Computed values

formula	space group	case	functional	remark	result
bare W(110) slab	-	C atom (bonded to 3 H and N; one of 6 alike) of intact adsorbed ZrCp(NMe2)3, adsorption density 0.88 nm⁻²	r²SCAN+rVV10	partly dissociated, with a bond stretched by over 18%	smallest bonded C–H distance 1.09 Å; distance from C to its farthest bonded H neighbor 1.10 Å; bonded C–N distance 1.47 Å; vertical offset Δz from the highest non-H atom of the pre-adsorption surface 3.0 Å
gallium(III) antimonide	-	Be-vacancy pair ($\mathrm{Be_{Ga}}$–$\mathrm{V_{Sb}}$), charge +2, C3v symmetry, local vibrational mode: the highest of 2, 2-fold degenerate	DFT-r2SCAN	-	ω$_{harm}$ 518 cm-1; harmonic vibrational frequency (64-site supercell, single k-point) 520 cm-1
amorphous ZrSiO4	-	reaction Zr-O + NH3 → Zr-NH2 + H-O of one molecule with one Zr-O bond, at one 1.98 Å bond picked for a low transition state, with the attacked Zr bonded to 6 O, and the leaving O to 2 Zr at an angle of 103° to the bond	PBE0-D3(BJ) on r²SCAN+rVV10 geometries	a learned potential made the glass	calculated Γ-point band gap of the cell before the molecule is introduced 6.17 eV; calculated E$_g$(Γ) of the cell in the reactant complex 6.17 eV
amorphous phase of In-Ga-Zn-O with 1:2:1 cation stoichiometry	-	O atom (bonded to 1 In, 2 Ga and 1 Zn; 3.35 Å from the defect) at an O vacancy holding two H (charge +2; as one H on metal and a hydroxyl; the missing O was bonded to 2 In, 1 Ga and 1 Zn; nearest metals Zn at 2.0 Å, In at 2.2 Å, In at 2.3 Å, Ga at 2.5 Å and In at 3.4 Å)	HSE06 on r²SCAN geometries	such values missed their lab check; a learned potential made the glass	C_Q(¹⁷O) -2.30 MHz
indium gallium oxide (amorphous, 3 In per 1 Ga)	-	O atom (bonded to 3 In; 2.55 Å from the defect) at an O vacancy holding two H (charge +2; as one H on metal and a hydroxyl; the missing O was bonded to 3 In and 1 Ga; nearest metals In at 2.1 Å, Ga at 2.2 Å, In at 2.2 Å, In at 2.5 Å and In at 3.4 Å)	DFT-r2SCAN	such values missed their lab check; a learned potential made the glass	C_Q(¹⁷O) 5.89 MHz; electric-field-gradient (EFG) asymmetry η 0.45
Fd-3m germanium host with beryllium impurities at 3.12% occupancy of the Ge site (1.4×10²¹ cm⁻³)	-	neutral dopants in a periodic supercell, undoped r2SCAN lattice parameters, without SOC, CBM taken at L	TASK on r²SCAN geometries	not checked against measurements	E$_V$ − E$_F$ 0.802 eV; conduction band minimum relative to the Fermi level 1.529 eV
amorphous InGaZnO$_4$ surface model (OH coverage = 6.9 nm⁻²)	-	band of the bend of OH bonded to two Zn (the lower in wavenumber of 2 such; one mode per cell) at the reacting site before the step O-H* + Si(OEt)4 → O-Si(OEt)3* + EtOH, lateral cell size 1.2 nm²	r²SCAN+rVV10	such values missed their lab check in r2SCAN+rVV10; one small patch, and a learned potential made the glass; less sure, as it couples to atoms that were held	harmonic vibrational wavenumber ν̃ 534 cm-1
elemental silicon	-	Bi-C pair ($\mathrm{Bi_{Si}}$–$\mathrm{C_{Si}}$), energetically preferred configuration in each charge state	DFT-HSE06	-	Ω$_{rel}$ for q = +1 with E$_F$ at the valence-band maximum -7.9 Å^3; relaxation volume (charge state +1, electron reservoir at the CBM) -10.7 Å^3; strain derivative of the defect formation energy, dE_f/dε, for biaxial tension in the (001) plane, q = +1, E$_F$ at the VBM 61 meV/%; strain derivative of the defect formation energy for uniaxial stress along [110] (tensile strain positive), charge state +1, E$_F$ at the VBM, minimum over defect orientations 19 meV/%; formation energy change per unit tensile strain under [110] uniaxial stress, highest value over orientations, q = +1, E$_F$ at the valence band maximum 38 meV/%
third transition state in the aqueous oxidation of the Ge-Si bond of Ge(SiH3)2(OH)-SiH3 (a cluster model of SiGe) by H2O2 with HF	-	3 further explicit waters, etchant at 1 mol/L, its parts already together, multistep oxidation; at this point: Ge-O forms, O-O breaks and 3 H transfers	ωB97M-V/SMD//B3LYP-D4	-	IAO partial charge of the central Ge 0.00 e; q$_{IAO}$(leaving Si) 1.09 e; Ge-O Wiberg bond order (forming bond) 0.18
aqueous reaction of H$_2$O$_2$ with GeH$_2$(GeH$_3$)-GeH$_3$ (a model cluster for germanium) that oxidizes the Ge–Ge bond	-	6 additional explicit water molecules, 1 M etchant, single-step oxidation	ωB97M-V/SMD//B3LYP-D4	this method missed its lab check; the change with temperature is unreliable; ωB97M-V's barriers for Ge and SiGe are far above those from measured etch rates	free energy of activation ΔG$_{act}$ (80 °C, max. rise from reactants or any prior minimum) 187.7 kJ mol⁻¹; log10(k$_{Eyring}$/s⁻¹) per bond at 80 °C with 1 mol/L etchant -14.9
magnesium monoxide	-	Sc-vacancy pair ($\mathrm{Sc_{Mg}}$–$\mathrm{V_{Mg}}$), charge 0, spin 1/2, about Cs symmetry, nucleus: Sc with 6 O at 2.03 to 2.18 Å, part of the defect, 4.59 Å from the atom with the most spin	DFT-HSE06	transition-metal guests' couplings missed their lab check; HSE06, which gave the structure, may spread the hole too far	isotropic component of the ⁴⁵Sc hyperfine interaction -0.19 MHz; (A$_∥$ − a$_{iso}$)/2 for the ⁴⁵Sc nucleus 0.18 MHz
O interstitial defect near the Al$_2$SiO$_5$–GaN(0001) interface	-	4.6 Å into amorphous Al$_2$SiO$_5$ from interface 2 (N face, (000-1), of GaN against Al$_2$SiO$_5$), bonded to 2 Al + 1 O at charge 0 and to 2 Al at charge -2	DFT-r2SCAN	one site in one model; includes a wider rearrangement of the stack; the defect moves or rebonds away from this site; its depth differs with its charge; the same calculation in HSE06 missed its lab check	E$_t$ − E$_v$ (0/-2), GaN 0.56 eV
amorphous Al$_2$O$_3$ on an amorphous InGaZnO$_4$ substrate	-	In atom (bonded to 1 H at 1.92 Å and 5 O at 2.06 to 2.40 Å; bonded to the added H; 6.3 Å into the amorphous InGaZnO4 from the interface) at an O vacancy with added 2 H (charge +2; 6.8 Å into the amorphous InGaZnO4 from the interface) in a stack	PBEsol ΔSCF on HSE06 geometries	atoms' shifts narrowly missed their lab check; one small model of the interface; includes a wider rearrangement of the stack; atoms move off their sites	E$_B$ − ⟨E$_B$⟩ for In 3d (average taken inside the amorphous InGaZnO$_4$ without the defect) 0.76 eV; initial-state contribution to the In 3d core-level shift relative to the mean line position inside defect-free amorphous InGaZnO$_4$ 0.85 eV; In 3d CLS, screening part (ref. mean line inside defect-free a-InGaZnO$_4$) -0.09 eV
isolated Al(ads) at step B (triangular microfacet) of Au(111)	-	-	transition-state theory on r²SCAN+rVV10	this method missed its lab check on barriers; the adatom is metastable, as it's lower once it enters or rearranges the surface; the prefactor is assumed, and may be tenfold off; only a scale, as the barrier is under 3 kT	k$_{ex}$,down per path (T = 25 °C) 1.8e+12 s⁻¹; k$_{ex}$,down per path (T = 100 °C) 2e+12 s⁻¹; k$_{ex}$,down per path (T = 250 °C) 2.4e+12 s⁻¹; k$_{ex}$,down per path (T = 400 °C) 2.6e+12 s⁻¹
germanium	-	Al-S pair ($\mathrm{Al_{Ge}}$–$\mathrm{S_{Ge}}$), at the measured lattice, charge +1, atom: S with 1 Al at 2.44 Å and 3 Ge at 2.50 to 2.51 Å, part of the defect	DFT-r2SCAN	-	ground-state Bader charge of S -0.98 e
clean GaN(10-10)	-	O atom (bonded to O, and to N of the surface) of intact adsorbed O2, adsorption density 1.01 nm⁻²	PBEsol ΔSCF on r²SCAN+rVV10 geometries	not checked against measurements; less sure, as electrons probably drifted into a level that the hole pulls down	O 1s chemical shift referenced to the oxygen atom bonded to 2 H in the free H$_2$O molecule -1.73 eV
MoO$_2$Cl$_2$ on fluorinated m-ZrO$_2$(001) (7.5 bridging F/nm²)	-	molecular adsorption, coverage 0.93 nm⁻²	r²SCAN+rVV10	not checked against measurements	E$_{ad}$ (negative values indicate attraction to the surface) -2.06 eV
(0001)-oriented wurtzite-type Al$_{0.86}$Sc$_{0.14}$N between Mo-terminated MoN(0001) electrodes at zero bias	-	t = 8 cation layers, ordered zigzag chains of minority cations, MoN (NiAs type) strained to film, monodomain, abrupt interfaces	TASK on r²SCAN+rVV10 geometries	not checked against measurements	E$_z$ in the film (+z along the out-of-plane polarization) 3.6 MV/cm
indium zinc oxide (amorphous, 1 In per 3 Zn)	-	In atom (bonded to 6 O; to 4 O without the defect; 2.59 Å from the defect) at interstitial H (charge +1; as a hydroxyl; nearest metals Zn at 2.3 Å, Zn at 2.5 Å, In at 2.6 Å, In at 2.9 Å and Zn at 2.9 Å)	DFT-r2SCAN	such values missed their lab check, which had only other elements; a learned potential made the glass; includes a lasting rearrangement of the glass	¹¹⁵In nuclear quadrupole coupling constant (C_Q) -240 MHz; electric-field-gradient (EFG) asymmetry η 0.85
Al(CH$_3$)$_2$Cl* → Al(CH$_3$)$_2$* + Cl* on Al/Ir-terminated IrAl(110) with 2.9 preadsorbed CH$_2$CHCH$_2$ per nm²	-	simulation cell of 1.02 nm² in the surface plane	harmonic transition-state theory on RPBE//rev-vdW-DF2	the layer rearranges into a higher form than its reference, and a lower one may exist; may be too fast, as any rise to the separated fragments isn't counted	log₁₀ of the forward rate constant k$_f$ (s⁻¹) at 200 °C -1.9; log₁₀ of the forward rate constant k$_f$ (s⁻¹) at 300 °C 0.6; log₁₀ of the forward rate constant k$_f$ (s⁻¹) at 400 °C 2.3; log10 γ (reaction probability per gas-phase collision with the surface, no blocking by the layer, 300 °C) -17.9
hexagonal titanium	P6$_3$/mmc	freestanding (10-10) thin film (t = 1.27 nm), atomic layers: 10, termination: Ti (both surfaces), as-cut outer layer spacing: 0.85 Å	DFT-r2SCAN	magnetic here, unlike the bulk, perhaps spuriously; functionals differ widely on its moments	Fermi-level DOS per atom 0.818 states/(eV atom)
Ga_As defect near the Al$_2$O$_3$/In$_{0.5}$Ga$_{0.5}$As(001) interface with cation termination	-	IF 1, upper cation-terminated (001) In$_{0.5}$Ga$_{0.5}$As face against Al$_2$O$_3$, depth 2.6 Å in In$_{0.5}$Ga$_{0.5}$As, NN: 2 Ga, 2 In	HISS	one site in one model; one charge is only metastable; includes a wider rearrangement of the stack; not converged with the cell's size; the same calculation in HSE06 missed its lab check	E$_t$ − E$_v$ (0/-1), In$_{0.5}$Ga$_{0.5}$As 1.52 eV; E$_t$ − E$_v$ (0/-2), In$_{0.5}$Ga$_{0.5}$As 1.32 eV
amorphous Ga-Zn oxide (Ga:Zn = 1:5)	-	O atom (bonded to 4 Zn; 3.55 Å from the defect) at an O vacancy (charge 0; the missing O was bonded to 4 Zn; nearest metals Zn at 1.5 Å, Zn at 1.7 Å, Zn at 2.4 Å, Zn at 2.9 Å and Zn at 3.0 Å)	HSE06 on r²SCAN geometries	such values missed their lab check; a learned potential made the glass; includes a lasting rearrangement of the glass	C_Q(¹⁷O) -1.83 MHz
4H-SiC	P63mc	Mg on Si's site next to Ti on Si's site, 4H polytype, charge -1, spin 1/2, on the quasi-cubic site of Si and the quasi-cubic site of Si, about C1 symmetry, nucleus: C with 4 Si at 1.88 to 1.90 Å, 2.86 Å from the atom with the most spin	DFT-HSE06	-	isotropic ¹³C hyperfine coupling constant 15.6 MHz; dipolar ¹³C hyperfine coupling constant T (A∥ = a$_{iso}$ + 2T) 7.16 MHz; N↑ − N↓ in the atom's Voronoi cell 0.063 electrons; s-projected spin magnetization within the atom's PAW sphere 0.003 electrons; p-projected spin magnetization within the atom's PAW sphere 0.038 electrons
Ta at the coincidence-lattice interface between Rh(111) and Si-terminated 3C-SiC(111)	-	Γ = 1/0.75 atoms/nm², 4:3 interface supercell, twisted by 30°, SiC lattice strained 0.7% and 0.7%	DFT-PBEsol	the same calculation in r2SCAN missed its lab check; an idealized interface, with no sites tried inside the SiC; the conductor would break within itself first; includes a transfer of charge that parted faces wouldn't have	Rice-Wang change in work of separation per solute atom, solute on the SiC fracture surface (negative if embrittling) 3.62 eV
anatase TiO2	I41/amd	Bi on Ti's site, charge 0, spin 1/2, about D2d symmetry, nucleus: O with 3 Ti at 1.93 to 1.95 Å, 4.83 Å from the atom with the most spin, mean of 4 alike	PBEsol on HSE06 geometries	this charge is never the stable one	isotropic hyperfine parameter a for ¹⁷O -0.92 MHz; ¹⁷O dipolar hyperfine coupling T (A∥ = a$_{iso}$ + 2T) -1.38 MHz; C$_Q$(¹⁷O) -1.16 MHz; N↑ − N↓ in the atom's Voronoi cell 0.009 electrons
hydroxyl-covered β-Ga$_2$O$_3$(010) slab with 5.8 terminal and 5.8 bridging OH per nm² of surface	-	surface O atom (bonded to 2 Ga, and to Ga of the adsorbate; 1.8 Å below the adsorbate-free surface's top heavy atom) beside the adsorbed product of the step O-GaEt2* + N2O → O-GaEt(OEt)* + N2 (earlier: GaEt3 binds at O-H and loses Et as C2H6), adsorption density 0.73 nm⁻²	r²SCAN on r²SCAN+rVV10 geometries	the product may have lower forms	Bader charge on O in the ground state -1.29 e; Bader charge on O in the core-hole state, including the charge of the hole -0.78 e
hexagonal hafnium diboride	P6/mmm	AlB$_2$-type, uniaxial tension along [0001], other stress components relaxed	DFT-r2SCAN	-	initial modulus of elasticity 421 GPa
thermal atomic layer deposition of Pt on Pt(111) from PtF$_6$ and H$_2$, with PtF$_6$ dosed first	-	doses: 10 Pa for 2 s then 100 Pa for 10 s, with 5 s purges	a mean-field microkinetic model on RPBE//rev-vdW-DF2 (worse than guessing on published processes)	this model missed its lab check; etching; that may be false, as this functional puts deposition too far uphill	net Pt GPC at 200 °C -0.42 atoms/nm²; net Pt GPC at 300 °C -210 atoms/nm²; net Pt GPC at 400 °C -47000 atoms/nm²
tetragonal Ti$_2$CN	I4$_1$/amd	F at a vacancy trap on the C sublattice, F neighboring 6 Ti, after a single N hop from its own site to one normally held by C	DFT-r2SCAN	-	net Bader charge of fluorine -0.88 e; V$_{Bader}$(F) 10.1 Å^3
gallium monophosphide	-	H at an interstitial site, net spin moment: 1 μB for charge 0, 0 μB for charge -1, metastable defect configuration for charge -1	DD-r²SCAN	one charge is never the lowest (negative U); such values missed their lab check	photon energy of vertical emission on electron capture at charge 0, if radiative 0.43 eV; Franck-Condon photoionization energy for electron release from charge -1 0.95 eV; vertical emission energy for radiative capture of a hole by the defect in charge state -1 1.41 eV; optical ionization energy (vertical) for hole detrapping from charge 0 1.92 eV
fcc Cu Σ7(321)[-111] symmetric tilt GB with W solute	-	substituted for Cu, areal solute concentration 1.05 atoms/nm²	LAK + Landauer transport	the same calculation in r2SCAN missed its lab check on pure metals' clean boundaries; may not be converged	segregation-induced change in GB specific resistance 0.242 fΩ m²; AR 0.405 fΩ m²; 1 − T̄ (T̄ = mean electron transmission probability) 31.6 %; ballistic Landauer conductance per unit area 0.7813 ×10¹⁵ S/m²